Simulation summary

scalar-relativistic ωB97M-V gives a single gas-phase pair of neutral Na and Co atoms (most stable electronic state found, E = 0 for the dissociated atoms) (remark: not checked against measurements) an interaction energy (0.45 Å apart) of 800.4 eV, an interaction energy (0.5 Å apart) of 580.9 eV, an interaction energy (0.6 Å apart) of 329.0 eV, an interaction energy (0.7 Å apart) of 200.7 eV, an interaction energy (0.8 Å apart) of 126.4 eV and an interaction energy (0.9 Å apart) of 78.88 eV.

scalar-relativistic CCSD(T) predicts that a single gas-phase pair of neutral N and In atoms (most stable electronic state found, E = 0 for the dissociated atoms) (remark: not checked against measurements) has an interaction energy (1 Å apart) of 52.70 eV, an interaction energy (1.1 Å apart) of 32.78 eV, an interaction energy (1.2 Å apart) of 19.96 eV, an interaction energy (1.3 Å apart) of 11.68 eV, an interaction energy (1.4 Å apart) of 6.372 eV and an interaction energy (1.5 Å apart) of 3.063 eV.

scalar-relativistic LDA gives an isolated pair of neutral Mo and Re atoms (lowest electronic state found, relative to the separate atoms) (remark: not checked against measurements) an interaction energy (0.35 Å apart) of 10503.9 eV, an interaction energy (0.4 Å apart) of 7195.9 eV, an interaction energy (0.45 Å apart) of 5023.4 eV, an interaction energy (0.5 Å apart) of 3536.2 eV, an interaction energy (0.6 Å apart) of 1877.4 eV and an interaction energy (0.7 Å apart) of 1071.0 eV.

scalar-relativistic Hartree-Fock gives an isolated pair of neutral H and W atoms (lowest electronic state found, relative to the separate atoms) (remark: not checked against measurements) an interaction energy (0.3 Å apart) of 498.0 eV, an interaction energy (0.35 Å apart) of 342.5 eV and an interaction energy (0.4 Å apart) of 244.1 eV.

scalar-relativistic ωB97M-V gives a single gas-phase pair of neutral Li and Ni atoms (most stable electronic state found, E = 0 for the dissociated atoms) (remark: not checked against measurements) an interaction energy (1.3 Å apart) of 3.170 eV, an interaction energy (1.4 Å apart) of 1.678 eV, an interaction energy (1.5 Å apart) of 0.593 eV, an interaction energy (1.6 Å apart) of -0.190 eV and an interaction energy (1.8 Å apart) of -1.158 eV.

scalar-relativistic LDA gives a single gas-phase pair of neutral Fe and Sr atoms (most stable electronic state found, E = 0 for the dissociated atoms) (remark: not checked against measurements) an interaction energy (0.25 Å apart) of 10103.4 eV, an interaction energy (0.3 Å apart) of 6696.7 eV, an interaction energy (0.35 Å apart) of 4437.8 eV, an interaction energy (0.4 Å apart) of 3058.3 eV, an interaction energy (0.45 Å apart) of 2192.5 eV and an interaction energy (0.5 Å apart) of 1605.1 eV.

scalar-relativistic ωB97M-V gives a single gas-phase pair of neutral Na and Mn atoms (most stable electronic state found, E = 0 for the dissociated atoms) (remark: not checked against measurements) an interaction energy (0.45 Å apart) of 777.3 eV, an interaction energy (0.5 Å apart) of 562.5 eV, an interaction energy (0.6 Å apart) of 318.6 eV, an interaction energy (0.7 Å apart) of 197.8 eV, an interaction energy (0.8 Å apart) of 129.6 eV and an interaction energy (0.9 Å apart) of 85.46 eV.

scalar-relativistic LDA gives a single gas-phase pair of neutral Ag and Re atoms (most stable electronic state found, E = 0 for the dissociated atoms) (remark: not checked against measurements) an interaction energy (0.9 Å apart) of 411.7 eV and an interaction energy (1 Å apart) of 250.8 eV.

scalar-relativistic r2SCAN gives a single gas-phase pair of neutral Li and Pb atoms (most stable electronic state found, E = 0 for the dissociated atoms) (remark: not checked against measurements; lacks spin-orbit coupling, which matters here) an interaction energy (1.3 Å apart) of 13.10 eV, an interaction energy (1.4 Å apart) of 9.077 eV, an interaction energy (1.5 Å apart) of 6.063 eV, an interaction energy (1.6 Å apart) of 3.869 eV, an interaction energy (1.8 Å apart) of 1.081 eV and an interaction energy (2 Å apart) of -0.395 eV.

scalar-relativistic ωB97M-V gives a single gas-phase pair of neutral Fe and Tc atoms (most stable electronic state found, E = 0 for the dissociated atoms) (remark: not checked against measurements) an interaction energy (1.2 Å apart) of 33.22 eV, an interaction energy (1.3 Å apart) of 18.46 eV, an interaction energy (1.4 Å apart) of 9.936 eV, an interaction energy (1.5 Å apart) of 5.319 eV, an interaction energy (1.6 Å apart) of 3.026 eV and an interaction energy (1.8 Å apart) of 1.158 eV.

scalar-relativistic Hartree-Fock predicts that a single gas-phase pair of neutral C and V atoms (most stable electronic state found, E = 0 for the dissociated atoms) (remark: not checked against measurements) has an interaction energy (0.8 Å apart) of 59.71 eV, an interaction energy (0.9 Å apart) of 33.63 eV, an interaction energy (1 Å apart) of 19.52 eV, an interaction energy (1.1 Å apart) of 11.23 eV, an interaction energy (1.2 Å apart) of 6.595 eV and an interaction energy (1.3 Å apart) of 4.035 eV.

scalar-relativistic Hartree-Fock predicts that a single gas-phase pair of neutral P and Te atoms (most stable electronic state found, E = 0 for the dissociated atoms) (remark: not checked against measurements) has an interaction energy (2 Å apart) of 0.299 eV and an interaction energy (2.2 Å apart) of -0.758 eV.

scalar-relativistic r2SCAN gives a single gas-phase pair of neutral H and Mn atoms (most stable electronic state found, E = 0 for the dissociated atoms) (remark: not checked against measurements) an interaction energy (0.6 Å apart) of 35.58 eV, an interaction energy (0.7 Å apart) of 20.53 eV, an interaction energy (0.8 Å apart) of 11.88 eV, an interaction energy (0.9 Å apart) of 6.577 eV, an interaction energy (1 Å apart) of 3.214 eV and an interaction energy (1.1 Å apart) of 1.070 eV.

scalar-relativistic PBE0 predicts that a single gas-phase pair of neutral Fe and As atoms (most stable electronic state found, E = 0 for the dissociated atoms) (remark: not checked against measurements) has an interaction energy (2 Å apart) of -1.349 eV.

scalar-relativistic r2SCAN predicts that a single gas-phase pair of neutral Ar and Sc atoms (most stable electronic state found, E = 0 for the dissociated atoms) (remark: not checked against measurements) has an interaction energy (0.2 Å apart) of 7387.6 eV, an interaction energy (0.25 Å apart) of 4763.2 eV, an interaction energy (0.3 Å apart) of 3162.9 eV, an interaction energy (0.35 Å apart) of 2165.6 eV, an interaction energy (0.4 Å apart) of 1540.3 eV and an interaction energy (0.45 Å apart) of 1130.7 eV.

scalar-relativistic r2SCAN predicts that a single gas-phase pair of neutral As and Sr atoms (most stable electronic state found, E = 0 for the dissociated atoms) (remark: not checked against measurements) has an interaction energy (0.7 Å apart) of 620.7 eV, an interaction energy (0.8 Å apart) of 375.0 eV, an interaction energy (0.9 Å apart) of 239.9 eV, an interaction energy (1 Å apart) of 158.7 eV, an interaction energy (1.1 Å apart) of 106.4 eV and an interaction energy (1.2 Å apart) of 71.32 eV.

scalar-relativistic Hartree-Fock gives a single gas-phase pair of neutral Sc and Fe atoms (most stable electronic state found, E = 0 for the dissociated atoms) (remark: not checked against measurements) an interaction energy (0.5 Å apart) of 1029.5 eV, an interaction energy (0.6 Å apart) of 536.3 eV, an interaction energy (0.7 Å apart) of 288.7 eV, an interaction energy (0.8 Å apart) of 164.0 eV, an interaction energy (0.9 Å apart) of 98.47 eV and an interaction energy (1 Å apart) of 61.82 eV.

scalar-relativistic MP2 predicts that a single gas-phase pair of neutral H and Nb atoms (most stable electronic state found, E = 0 for the dissociated atoms) (remark: not checked against measurements) has an interaction energy (1.2 Å apart) of 1.205 eV, an interaction energy (1.3 Å apart) of -0.396 eV and an interaction energy (1.4 Å apart) of -1.416 eV.

scalar-relativistic CCSD(T) predicts that an isolated pair of neutral P and Cd atoms (lowest electronic state found, relative to the separate atoms) (remark: not checked against measurements) has an interaction energy (0.7 Å apart) of 476.3 eV, an interaction energy (0.8 Å apart) of 290.8 eV, an interaction energy (0.9 Å apart) of 176.9 eV, an interaction energy (1 Å apart) of 110.1 eV, an interaction energy (1.1 Å apart) of 70.34 eV and an interaction energy (1.2 Å apart) of 46.07 eV.

scalar-relativistic CCSD(T) predicts that an isolated pair of neutral Al and Ca atoms (lowest electronic state found, relative to the separate atoms) (remark: not checked against measurements) has an interaction energy (0.15 Å apart) of 9324.6 eV, an interaction energy (0.2 Å apart) of 5358.9 eV, an interaction energy (0.25 Å apart) of 3369.4 eV, an interaction energy (0.3 Å apart) of 2291.6 eV, an interaction energy (0.4 Å apart) of 1185.6 eV and an interaction energy (0.45 Å apart) of 856.0 eV.

scalar-relativistic MP2 gives an isolated pair of neutral Mg and Fe atoms (lowest electronic state found, relative to the separate atoms) (remark: not checked against measurements) an interaction energy (1 Å apart) of 55.50 eV, an interaction energy (1.1 Å apart) of 35.12 eV, an interaction energy (1.3 Å apart) of 14.67 eV, an interaction energy (1.4 Å apart) of 10.76 eV, an interaction energy (1.5 Å apart) of 7.346 eV and an interaction energy (1.6 Å apart) of 5.013 eV.

scalar-relativistic CCSD(T) gives a single gas-phase pair of neutral V and Cr atoms (most stable electronic state found, E = 0 for the dissociated atoms) (remark: not checked against measurements; less sure, as one determinant describes the pair poorly) an interaction energy (1.3 Å apart) of 4.998 eV, an interaction energy (1.4 Å apart) of 1.358 eV, an interaction energy (1.5 Å apart) of 0.235 eV and an interaction energy (1.6 Å apart) of -0.857 eV.

scalar-relativistic r2SCAN gives a single gas-phase pair of neutral Al and Zn atoms (most stable electronic state found, E = 0 for the dissociated atoms) (remark: not checked against measurements) an interaction energy (0.5 Å apart) of 768.6 eV, an interaction energy (0.6 Å apart) of 449.0 eV, an interaction energy (0.7 Å apart) of 269.2 eV, an interaction energy (0.8 Å apart) of 158.1 eV, an interaction energy (0.9 Å apart) of 94.97 eV and an interaction energy (1 Å apart) of 59.30 eV.

scalar-relativistic CCSD(T) predicts that a single gas-phase pair of neutral Ni and Hf atoms (most stable electronic state found, E = 0 for the dissociated atoms) (remark: not checked against measurements; lacks spin-orbit coupling, which matters here; less sure, as one determinant describes the pair poorly) has an interaction energy (1.5 Å apart) of 7.054 eV and an interaction energy (2 Å apart) of -2.614 eV.

scalar-relativistic CCSD(T) gives a single gas-phase pair of neutral Nb and Ba atoms (most stable electronic state found, E = 0 for the dissociated atoms) (remark: not checked against measurements) an interaction energy (0.9 Å apart) of 416.9 eV, an interaction energy (1 Å apart) of 275.9 eV, an interaction energy (1.1 Å apart) of 184.4 eV, an interaction energy (1.2 Å apart) of 124.0 eV, an interaction energy (1.3 Å apart) of 83.49 eV and an interaction energy (1.4 Å apart) of 55.40 eV.

scalar-relativistic r2SCAN gives a single gas-phase pair of neutral N and Ar atoms (most stable electronic state found, E = 0 for the dissociated atoms) (remark: not checked against measurements) an interaction energy (0.1 Å apart) of 9425.3 eV, an interaction energy (0.125 Å apart) of 6628.4 eV, an interaction energy (0.15 Å apart) of 4907.2 eV, an interaction energy (0.2 Å apart) of 2938.8 eV, an interaction energy (0.25 Å apart) of 1870.9 eV and an interaction energy (0.3 Å apart) of 1243.0 eV.

scalar-relativistic ωB97M-V predicts that an isolated pair of neutral As and Kr atoms (lowest electronic state found, relative to the separate atoms) (remark: not checked against measurements) has an interaction energy (1.3 Å apart) of 46.69 eV, an interaction energy (1.4 Å apart) of 31.83 eV, an interaction energy (1.5 Å apart) of 21.77 eV, an interaction energy (1.6 Å apart) of 14.98 eV, an interaction energy (1.8 Å apart) of 7.319 eV and an interaction energy (2 Å apart) of 3.864 eV.

scalar-relativistic Hartree-Fock predicts that a single gas-phase pair of neutral N and Kr atoms (most stable electronic state found, E = 0 for the dissociated atoms) (remark: not checked against measurements) has an interaction energy (0.4 Å apart) of 1032.1 eV, an interaction energy (0.45 Å apart) of 746.9 eV, an interaction energy (0.5 Å apart) of 555.1 eV, an interaction energy (0.6 Å apart) of 328.2 eV, an interaction energy (0.7 Å apart) of 204.2 eV and an interaction energy (0.8 Å apart) of 126.6 eV.

scalar-relativistic LDA gives a single gas-phase pair of neutral Ba and Re atoms (most stable electronic state found, E = 0 for the dissociated atoms) (remark: not checked against measurements) an interaction energy (0.9 Å apart) of 502.3 eV, an interaction energy (1 Å apart) of 314.8 eV and an interaction energy (1.1 Å apart) of 198.8 eV.

scalar-relativistic PBE0 gives a single gas-phase pair of neutral Ar and Nb atoms (most stable electronic state found, E = 0 for the dissociated atoms) (remark: not checked against measurements) an interaction energy (1.2 Å apart) of 57.53 eV, an interaction energy (1.3 Å apart) of 39.14 eV, an interaction energy (1.4 Å apart) of 26.83 eV, an interaction energy (1.5 Å apart) of 18.47 eV, an interaction energy (1.6 Å apart) of 12.59 eV and an interaction energy (1.8 Å apart) of 5.549 eV.

scalar-relativistic MP2 predicts that a single gas-phase pair of neutral Br and Tc atoms (most stable electronic state found, E = 0 for the dissociated atoms) (remark: not checked against measurements; less sure, as one determinant describes the pair poorly) has an interaction energy (2.2 Å apart) of -2.779 eV.

scalar-relativistic LDA gives an isolated pair of neutral As and Ta atoms (lowest electronic state found, relative to the separate atoms) (remark: not checked against measurements; lacks spin-orbit coupling, which matters here) an interaction energy (1 Å apart) of 181.0 eV, an interaction energy (1.1 Å apart) of 113.7 eV, an interaction energy (1.2 Å apart) of 71.51 eV, an interaction energy (1.3 Å apart) of 45.05 eV, an interaction energy (1.4 Å apart) of 27.83 eV and an interaction energy (1.5 Å apart) of 16.31 eV.